{"compound": "hexagonal La2O3", "space_group": "P-3m1", "system": "Si on La's site next to a vacancy of O, in its lowest form at each charge", "method": "DFT (r2SCAN)", "remark": "not checked against measurements", "relaxation volume at charge +3, Fermi level at the top of the valence band [Å3]": 1.2, "defect relaxation volume in charge state +3 at E_F = E_CBM [Å3]": 2.1, "strain derivative of the defect formation energy, dE_f/dε, for biaxial tension in the (001) plane, q = +3, E_F at the VBM [meV/%]": 306, "dE_f/dε for uniaxial stress ∥ [100] (ε > 0 in tension, q = +3, E_F = E_VBM, min. over orientations) [meV/%]": -7, "max. dE_f/dε over orientations (uniaxial stress ∥ [100], tensile ε > 0, q = +3, E_F = E_VBM) [meV/%]": 98}
{"compound": "bare RuAl(110)", "system": "surface Ru atom (bonded to 6 Al and 4 Ru, and to 2 I and Ti of the adsorbate; 0.4 Å above the adsorbate-free surface's top heavy atom) beside intact adsorbed TiI4, coverage 1.00 per nm²", "method": "r2SCAN+rVV10", "remark": "partly dissociated, with a bond stretched by over 18%; at best metastable, as a reacted form is lower", "length of the Ru-Ti bond to the adsorbed species [angstrom]": 3.01}
{"compound": "gaseous HfCpCl2", "system": "name: dichloro(cyclopentadienyl)hafnium", "method": "ωB97M-V without VV10//ωB97X-D3(BJ)", "remark": "not checked against measurements", "static isotropic electronic polarizability α_iso [Å3]": 17.7}
{"compound": "InGaZnO4 in the amorphous phase", "system": "Ga atom (bonded to 4 O; 3.94 Å from the defect) at interstitial H (charge -1; as H on metal; nearest metals Zn at 1.7 Å, Ga at 1.9 Å, In at 3.0 Å, In at 3.3 Å and Zn at 3.4 Å)", "method": "DFT (r2SCAN)", "remark": "not checked against measurements; a learned potential made the glass; usually not the lowest form at this charge; without the cell's charged background, about 0.2 eV higher per unit of positive charge; with the core hole its sign may differ", "initial-state Ga 1s core-level shift (CLS) from the mean Ga binding energy in the defect-free film [eV]": -0.20, "Ga 1s BE shift (initial state only, same atom, defective minus pristine) [eV]": -0.11}
{"compound": "aqueous cleavage of the Si-O bond of Si(CH3)-O at a corner of the cage Si4O6, whose other corners bear H (a cluster model of a low-k organosilicate) by acid hydrolysis with H3O⁺", "system": "extra explicit H2O: 3, etchant: 1 mol/L, pathway: direct, no adduct", "method": "r2SCAN-D4/SMD//B3LYP-D4", "remark": "this method missed its lab check; probably too high, as the hydronium must stay beside the bond", "G(reactant complex) − G(separated reactants) at 25 °C [kJ/mol]": 32.4, "free energy of activation (ΔG‡) measured from the separate reactants for replacing one Si-O bond by a new Si-O bond with 2 hydrogen transfers at 25 °C [kJ/mol]": 73.9, "G_rel of the product complex (25 °C, reference: infinitely separated reactants) [kJ/mol]": -27.6}
{"compound": "SiBr2CH3 adsorbed on Si-terminated NbSi2(10-12)", "method": "r2SCAN+rVV10//rev-vdW-DF2", "remark": "the same calculation in rev-vdW-DF2 missed its lab check; some starts fell apart, so it may be short-lived", "reaction energy of formation from gaseous CH4, SiH4, HBr and H2 [eV]": -2.39}
{"compound": "alpha-Al2O3", "space_group": "R-3c", "system": "Ga-O pair (Ga_Al–O_i), charge 0, atom: Al with 7 O at 1.84 to 2.28 Å, 1.8 Å from the defect", "method": "HSE06 ΔSCF on r2SCAN geometries", "remark": "such values missed their lab check, which had only other elements", "Al 2p core-electron binding energy shift (ΔCEBE) relative to the pristine lattice [eV]": 0.18}
{"compound": "Cu2O(100) with bridging OH at an areal density of 5.6/nm², standing in for copper's native oxide", "system": "reaction O-H* + Ru(tmm)(CO)3 → O-Ru(CO)3(tmm·H)* (Ru(tmm)(CO)3 = tricarbonyl(trimethylenemethane)ruthenium) at a full inhibitor layer of (dimethylamino)trimethylsilane (bound by SiMe3(NMe2) + H* → SiC3H9* + C2H7N; 2.8 per nm²), cell footprint 1.43 nm², gas pressure set to 10 Pa", "method": "transition-state theory on HSE06-D3(BJ)//r2SCAN+rVV10", "remark": "not checked against measurements; from a constrained structure, not a true saddle; the final products' energy is unknown; with estimated vibrations", "lg(r_net / s⁻¹) per site, competing pathways excluded, T = 150 °C": -46.7, "lg(r_net / s⁻¹) per site, competing pathways excluded, T = 250 °C": -37.9, "lg(r_net / s⁻¹) per site, competing pathways excluded, T = 350 °C": -31.9}